Calculated properties

When NaCuO2 (sodium cuprate(III)) in C2/m, no. 12 is calculated with G0W0@HSE06, the smallest direct quasiparticle gap from G0W0 on top of HSE06 is 3.63 eV and the minimum direct gap minus fundamental gap (G0W0 on HSE06) is 0.41 eV.